zinc-blende GaAs (F-43m), C on As's site next to Si on Ga's site, charge 0 / r²SCAN (remark: such values missed their lab check; one k-point can split like atoms by about 0.3 eV) / initial-state As 3d binding-energy shift from the perfect crystal (mean over 3 atoms 3.0 Å from the defect's centre): 0.28 eV / initial-state As 3d binding-energy shift from the perfect crystal (mean over 6 atoms 4.1 Å from the defect's centre): -0.06 eV / initial-state As 3d binding-energy shift from the perfect crystal (mean over 2 atoms 4.8 Å from the defect's centre): -0.07 eV